Calculated properties

Compound; Symmetry; Case; Theory; Work function [eV]
Au2AgZn; -; (110) film, about 10 Å thick, with In for the outermost Ag; HSE03; 4.5
(100) WTiSiGe3 surface; No. 5; t_film = 8.4 Å; GGA-PBEsol; 4.5
(110) LaYAgAl surface; No. 216; t_film = 5.2 Å; r²SCAN; 2.9
Co2PtSi2; -; thin (100)-oriented layer, about 13 Å thick, orientation given in the ordered crystal's axes, with ruthenium in place of the outermost cobalt; HSE; 4.5
(11-20) SrRh2Zn surface; No. 166; t_film = 10.9 Å; r²SCAN; 3.7
CoNiW2P4; P-3m1; (10-10) surface, 8.6 Å film; HISS; 5.2
(110) TaW2Mo surface; No. 225; t_film = 9.0 Å; AM05; 4.3
(100) ZrNi5B2 surface; No. 71; t_film = 5.1 Å; r2SCAN+SOC; 4.5